Simulation summary

Zr2O (space group P-31m), neutral Zr vacancy, 27-atom cell, Zr-rich; r2SCAN meta-GGA; defect formation energy: 3.2 eV
PdMg5 (space group P31m), neutral antisite Mg on the Pd sublattice, supercell of 72 atoms, under magnesium-rich conditions; DFT (PBEsol); defect formation energy: 0.1 eV